Simulation summary

compound	method	remark	result
Ca₄As₂O(101)/SnSe(010) [Cmcm] heterojunction	r2SCAN+rVV10 with HSE06 band edges	-	valence-band edge of Ca₄As₂O above that of SnSe -0.194 eV; conduction-band edge of Ca₄As₂O above that of SnSe 1.18 eV
P63mc MgTe(10-10) on P63/mmc MoSe2(0001)	r2SCAN+rVV10 with HSE06 band edges	-	valence-band edge of MgTe above that of MoSe₂ -0.481 eV; conduction-band edge of MgTe above that of MoSe₂ 1.23 eV
C2/c Ba2ZnO3(001) on P63/mmc CuScO2(11-22), fit 2	r2SCAN+rVV10 with HSE06 band edges	-	valence-band edge of Ba₂ZnO₃ above that of CuScO₂ -1.66 eV; conduction-band edge of Ba₂ZnO₃ above that of CuScO₂ -0.846 eV
AgScO₂(0001)/WS₂(0001) heterojunction	r2SCAN+rVV10 with HSE06 band edges	-	valence-band edge of AgScO₂ above that of WS₂ 0.590 eV; conduction-band edge of AgScO₂ above that of WS₂ 2.61 eV
NaHoS₂(101̄4)/RbF(100) heterojunction	r2SCAN+rVV10 with HSE06 band edges	4f levels left out	valence-band edge of NaHoS₂ above that of RbF 4.52 eV; conduction-band edge of NaHoS₂ above that of RbF -0.110 eV
Gd₃BiO₃(100)/BaO(100) heterojunction	r2SCAN+rVV10 with HSE06 band edges	4f levels left out	valence-band edge of Gd₃BiO₃ above that of BaO 3.92 eV; conduction-band edge of Gd₃BiO₃ above that of BaO 1.31 eV
Sb₂Se₃(100)/Ba₃Nb₂O₈(011̄2) heterojunction	r2SCAN+rVV10 with HSE06 band edges	-	valence-band edge of Sb₂Se₃ above that of Ba₃Nb₂O₈ 2.36 eV; conduction-band edge of Sb₂Se₃ above that of Ba₃Nb₂O₈ -2.49 eV
hexagonal MoS₂(0001)/InAs(111)A heterojunction	r2SCAN+rVV10 with HSE06 band edges	-	valence-band edge of MoS₂ above that of InAs -0.933 eV; conduction-band edge of MoS₂ above that of InAs 0.222 eV
Ca₃BiN(100)/rhombohedral Al₂O₃(011̄2) heterojunction	r2SCAN+rVV10 with HSE06 band edges	-	valence-band edge of Ca₃BiN above that of Al₂O₃ 4.91 eV; conduction-band edge of Ca₃BiN above that of Al₂O₃ -2.58 eV
Li₃N(101̄0)/BaMoO₄(112) heterojunction	r2SCAN+rVV10 with HSE06 band edges	-	valence-band edge of Li₃N above that of BaMoO₄ 4.27 eV; conduction-band edge of Li₃N above that of BaMoO₄ 0.751 eV
K₃As(0001)/WSe₂(0001) heterojunction	r2SCAN+rVV10 with HSE06 band edges	-	valence-band edge of K₃As above that of WSe₂ 0.854 eV; conduction-band edge of K₃As above that of WSe₂ 0.167 eV
SrO(100)/TbN(100) heterojunction, lattice match 2	r2SCAN+rVV10 with HSE06 band edges	4f levels left out	valence-band edge of SrO above that of TbN -1.68 eV; conduction-band edge of SrO above that of TbN 2.36 eV
SiO₂(100) [I4̄2d]/InP(110) heterojunction	r2SCAN+rVV10 with HSE06 band edges	-	valence-band edge of SiO₂ above that of InP -3.90 eV; conduction-band edge of SiO₂ above that of InP 2.55 eV
SiO₂(001) [I4̄2d]/CdBr₂(0001) [4H polytype] heterojunction	r2SCAN+rVV10 with HSE06 band edges	-	valence-band edge of SiO₂ above that of CdBr₂ -1.14 eV; conduction-band edge of SiO₂ above that of CdBr₂ 2.80 eV
TmNiSb(110)/RbErO₂(101̄4) heterojunction	r2SCAN+rVV10 with HSE06 band edges	4f levels left out	valence-band edge of TmNiSb above that of RbErO₂ 3.86 eV; conduction-band edge of TmNiSb above that of RbErO₂ -0.848 eV
NdOCl(001)/BaO(100) heterojunction	r2SCAN+rVV10 with HSE06 band edges	4f levels left out	valence-band edge of NdOCl above that of BaO -3.62 eV; conduction-band edge of NdOCl above that of BaO -0.903 eV